First-principles data

one-shot HSE06 on r2SCAN+rVV10 orbitals and geometries gives a free-standing ($\bar{1}$01) slab of monoclinic (P21/c) Hf$_{0.5}$Zr$_{0.5}$O$_{2}$ with 8 cation layers (Hf planes alternating with Zr planes, NH$_{3}$ coverage: 1 per 35 Å² cell on each face) (remark: not checked against measurements; sensitive to the arrangement of H) a ΔIP vs. bare film (bulk VBM reference, mean of both surfaces) of -1.09 eV.
r2SCAN+rVV10 gives the removal of one surface atom as GeCl2(g) on Ge(111), with one H on each top Ge atom, after adsorbing 3.2 HCl per nm² (1.25 nm² cell) (remark: not checked against measurements; a rebuilt layer, which a real surface needn't reach; an upper bound) an E$_{rem}$, lowest value among the sites found, any ligands sourced from the surface of 3.47 eV.
hybrid DFT (HSE06) predicts that a Na substitutional on Al in sapphire (aluminum(III) oxide) (charge +1, spin 3/2, about C3 symmetry, nucleus: Al with 6 O at 1.85 to 1.97 Å, 2.92 Å from the atom with the most spin, mean of 3 alike) (remark: the ground state is unsure; the isotropic part lacks core polarization) has a smallest-magnitude principal value of the ²⁷Al hyperfine tensor of -1.87 MHz, a principal ²⁷Al hyperfine coupling of second-largest magnitude of -2.55 MHz and a ²⁷Al principal hyperfine constant A$_{ii}$ (largest in magnitude) of -2.79 MHz.
PBE0-D3(BJ)//ωB97X-D3(BJ) gives the gas-phase abstraction Si(CH3)3(N(CH3)2) + F → Si(CH2)(CH3)2(N(CH3)2) + HF a Δ$_{r}$H(298 K) of -138.8 kJ mol⁻¹.
hybrid DFT (HSE06) predicts that C on the Si site complexed with C on the Si site in 4H-carborundum (most favourable atomic arrangement for each defect charge) (remark: the pair may not be bound; not checked against measurements) has an ε(+1/0) − E$_{VBM}$ at ΔV/V = +1.5% (hydrostatic) of 0.315 eV, an ε(+1/0) − E$_{VBM}$ at +2% biaxial (001) strain of 0.496 eV, an ε(+1/0) − E$_{VBM}$ for the lowest-energy orientation under [100] uniaxial stress at -1% strain of 0.154 eV and an ε(+1/0) − E$_{VBM}$ for the lowest-energy orientation under [100] uniaxial stress at +1% strain of 0.321 eV.
HISS predicts that missing O atom with N added, near the boundary of amorphous SiO$_{2}$ on amorphous InGaZnO$_{4}$ (a-InGaZnO$_{4}$ side of interface 2, d = 2.2 Å) (remark: one site in one model; the defect moves or rebonds away from this site; an unsure charge correction; a lower structure may be missing; the passivant doesn't stay bonded at the defect; includes a wider rearrangement of the stack; not checked against measurements) has a passivation reaction energy at the midgap Fermi level of amorphous InGaZnO$_{4}$, chemical potential set by N$_{2}$ molecules (negative if exothermic) of 0.68 eV and a passivation reaction energy with NH$_{3}$ as source and 3/2 H$_{2}$ as by-product, E$_{F}$ at mid-gap of amorphous InGaZnO$_{4}$ (negative if exothermic) of 1.91 eV.
ωB97X-D3(BJ) gives the TS of the protolysis PtF6(g) + (CH3)2NNH2(g) → Pt(CH3N(CH3)NH)F5(g) + HF(g) (S = 0 pathway, step 2 of 2) a d(H–F) for the bond formed by the reaction of 1.01 angstrom and a Mayer bond order of the new H–F bond made by the reaction of 0.73.
hybrid DFT (HSE06) predicts that a N substitutional on O complexed with a La substitutional on Zr in tetragonal ZrSiO$_{4}$ (zirconium(IV) silicate) (space group I4$_{1}$/amd, #141) (charge 0, spin 1, about Cs symmetry, nucleus: Zr with 7 O at 2.05 to 2.30 Å and 1 N at 2.29 Å, 2.29 Å from the atom with the most spin) (remark: the ground state is unsure) has a quadrupolar coupling constant of ⁹¹Zr of -21.0 MHz, a nuclear quadrupole coupling asymmetry η of 0.87, a Voronoi spin population of the atom of -0.019 electrons, a PAW-sphere s spin population of the atom of -0.004 electrons, a p contribution to the site's PAW-sphere spin magnetisation of -0.001 electrons and a d contribution to the site's PAW-sphere spin magnetisation of -0.014 electrons.
ωB97X-D3(BJ) predicts that the gas-phase protolysis MoH2(EtCp)2 + HI → MoH2(EtCp)I + EtCpH (EtCpH: 1-ethylcyclopentadiene) has an activation entropy at 298 K and 1 bar relative to the separated reactants on the singlet surface of -154.3 J/(mol K) and a ΔZPE‡ (singlet, relative to separated reactants) of 0.7 kJ mol⁻¹.
DFT (PBEsol) predicts that a (101) superlattice of rutile TiO2 and GeO2 (3 and 1 cation planes in turn, stress-free, space group P21/c, the ideal rutile cell's axes, single domain at 0 K and fixed strain) (remark: the same calculation in r2SCAN+rVV10 missed its lab check; undoped rutile TiO2 comes out much too soft) has an average static permittivity ⟨ε$_{s}$⟩ of 144, a cross-plane static dielectric constant κ of 61.3, a static dielectric constant along a of 192, an ε$_{b}$(0) of 97.1 and a static dielectric constant along c of 142.
B3LYP-D4/C-PCM gives transition state 1 of Si-N bond cleavage in Si(NH$_{2}$)$_{2}$(OH)-NH$_{2}$, modelling silicon nitride, by HF with HCl in water (3 further explicit waters, etchant at 1 mol/L, its parts already together, associative path; at this point: Si-O forms) a distance between the central Si and the leaving N of 1.832 angstrom, an imag. freq. (abs. value) of 66 cm⁻¹, a Si···O distance for the bond being formed of 2.948 angstrom and an angle between the incoming and leaving groups at the reaction center of 165 °.
DD-r2SCAN predicts that a missing Ge atom complexed with a P substitutional on Si in zinc-blende SiGe (chemically ordered alloy, total spin moment of 1 μ_B in the 0 charge state and 0 μ_B in the -1 charge state) (remark: the same atoms are lower as another defect) has a ΔQ in the one-dimensional configuration coordinate diagram (0/-1) of 5.64 amu^½ Å and a maximum ionic displacement between the 0 and -1 charge states of 0.56 angstrom.
ωB97M-V/SMD//B3LYP-D4 predicts that Si-O bond breaking by F⁻(aq) in SiO$_{2}$ modeled as a Si(OSiH$_{3}$)F$_{2}$-OSiH$_{3}$ cluster (1 explicit waters beyond the reactants, c(etchant) = 1 mol/L, associative) (remark: this method missed its lab check; with so few waters the separated reactants lie too high, so the etchant seems too reactive) has an electronic energy of the exit-channel complex relative to the separated-reactant asymptote of -103.6 kJ mol⁻¹.
RPBE//rev-vdW-DF2 gives SiCl4 adsorbed on Ni-terminated δ-Ni2Si(100) (axes b < a < c) precovered with 13.4 Si per nm² (1.05 nm² cell) (remark: the same calculation in rev-vdW-DF2 missed its lab check on clean surfaces) an adsorption energy E$_{ads}$ (negative = bound) of 0.26 eV.
ωB97M-V/SMD//B3LYP-D4 gives the aqueous reaction in which HBr breaks the Sn-O bond of the Sn(CH$_{3}$)(OH)$_{2}$-OSn(OH)$_{2}$CH$_{3}$ cluster (a model for a tin-oxo metal oxide resist) (3 additional explicit water molecules, 1 M preassociated etchant, incoming ligand binds to the metal first) (remark: this method missed its lab check; includes the metal's uptake of water; the metal may hold too few waters; forms with a further bridge, which can be much lower, were left out) a reactant-complex free energy at 25 °C, referenced to the free reactants of -45.9 kJ mol⁻¹, a G(TS1) − G(separated reactants) for Sn–Br formation at 25 °C of -37.5 kJ mol⁻¹, a ΔG(isolated reactants → transition state 2) for cleavage of the Sn–O bond at 25 °C of -42.2 kJ mol⁻¹ and a Gibbs free energy change from the separated reactants to the product complex at 25 °C of -50.5 kJ mol⁻¹.
rev-vdW-DF2 gives dimethylaminosilane on a clean silver (111) surface (molecularly adsorbed at 0.87 per nm²) (remark: the same calculation in r2SCAN+rVV10 missed its lab check) an adsorption energy (negative if bound) of -0.62 eV.
r2SCAN ΔSCF on r2SCAN+rVV10 geometries predicts that an O atom (in C11H19O2; bonded to C, and to Cu of the surface; one of 2 alike) of reacted 2,2,6,6-tetramethyl-3,5-heptanedione (enol) (split into C11H19O2 (on Cu) and H (on O)) on clean Cu$_{2}$O(111) (surface concentration Γ = 0.81 nm⁻²) (remark: not checked against measurements; another termination may be more stable; the surface is metastable, as it has a lower form; includes a rearrangement of the slab; other products may be lower) has an initial-state part of the O 1s shift (relative to O bonded to C in gaseous Hthd) of 1.64 eV.
r2SCAN+rVV10//rev-vdW-DF2 gives the reaction SiH3N(CH3)2* → N(CH3)2* + SiH3* on Co/Si-terminated CoSi(100) precovered with 3.4 CO per nm² (1.17 nm² cell) (remark: the same calculation in rev-vdW-DF2 missed its lab check on clean surfaces' barriers; the energy of spin polarization is rev-vdW-DF2's; only an estimate, as no saddle converged; the slab's lower magnetic state isn't used; the clean surface's value is doubtful) a change in transition-state energy from the clean surface, with both energies relative to the gas of -0.02 eV.
PBEsol on HSE06 geometries gives an Al substitutional on Hf complexed with an Al substitutional on Hf in ferroelectric orthorhombic hafnium(IV) oxide (charge -1, spin 1/2, about C1 symmetry, nucleus: Hf with 7 O at 2.05 to 2.31 Å, 3.56 Å from the atom with the most spin) (remark: this charge is never the stable one; the electron may be partly the host's own; the isotropic part lacks core polarization) a ¹⁷⁷Hf Fermi contact hyperfine interaction of -9.00 MHz and a ¹⁷⁷Hf dipolar HFC A$_{dip}$ (A∥ = A$_{iso}$ + 2A_dip) of 0.46 MHz.
hybrid DFT (HSE06) predicts that a near-interface O vacancy complexed with 2 H atoms at SiO$_{2}$/GaN(1$\bar{1}$00) (a-SiO$_{2}$ side of interface 1, d = 0.7 Å) (remark: one site in one model; one charge is only metastable; the passivant doesn't stay bonded at the defect; includes a wider rearrangement of the stack; this method missed its lab check) has a thermodynamic charge transition level ε(+4/+2) referenced to the GaN valence band maximum of -0.01 eV and a thermodynamic charge transition level ε(+3/+2) referenced to the GaN valence band maximum of -1.38 eV.
rev-vdW-DF2 gives the band of the Mo-C stretch of CH3 bonded to Mo and Si (mixed with the skeletal bend at Si bonded to three C and three Mo; one mode per cell) at the reacting site after the step SiHMe3 → SiMe3* + H* on clean (110) surface of molybdenum (supercell cross-section 1.1 nm²) (remark: not checked against measurements; the product may have lower forms) an I$_{IR}$ per cell (E ⊥ surface) of 5.8 km/mol.
HSE06 on r2SCAN geometries gives an O atom (bonded to 4 In; 2.65 Å from the defect) at an O vacancy (charge 0; the missing O was bonded to 2 In and 2 Zn; nearest metals Zn at 1.5 Å, In at 1.9 Å, In at 2.3 Å, Zn at 2.3 Å and Zn at 3.5 Å) in a-InGaZnO (In:Ga:Zn = 3:1:1) (remark: such values missed their lab check; a learned potential made the glass; it may ionize in a larger cell) an electric quadrupole coupling constant C_Q of the O-17 nucleus of 3.70 MHz.
PBEsol on HSE06 geometries predicts that a Mn substitutional on Ga complexed with an As substitutional on N in GaN (gallium mononitride) (charge -1, spin 5/2, about C3v symmetry, nucleus: Ga with 4 N at 1.90 to 1.96 Å, 3.23 Å from the atom with the most spin, mean of 6 alike) (remark: the isotropic part lacks core polarization) has an isotropic hf interaction constant a of ⁶⁹Ga of 17.8 MHz and a dipolar hyperfine coupling T(⁶⁹Ga) (A∥ = A$_{iso}$ + 2T) of 0.69 MHz.
LAK on r2SCAN geometries predicts that an In atom (bonded to 6 O; 2.74 Å from the defect) at interstitial H (charge -1; as a hydroxyl; nearest metals Zn at 2.3 Å, Zn at 2.5 Å, Zn at 2.7 Å, In at 2.7 Å and In at 2.7 Å) in amorphous indium zinc oxide with an atomic In:Zn ratio of 1:3 (remark: such values missed their lab check, which had only other elements; a learned potential made the glass; it may ionize in a larger cell; metals trap two of the electrons, and in HSE06 such forms are almost never as stable as charge +1) has an indium-115 quadrupolar coupling C_Q of 175 MHz.